First-principles data

crystal; functional; remark; energy relative to the free atom (at the transition state for passing through) [eV]; energy relative to bulk Zr (at the transition state for passing through) [eV]; energy relative to an adatom on the pristine sheet (at the transition state for passing through) [eV]
one zirconium atom on an unsupported 1T-PtSe2 monolayer with two selenium vacancies, one on each side, at the closest possible distance; r2SCAN+rVV10; "this method missed its lab check; may not be converged"; -6.88; -0.92; -3.28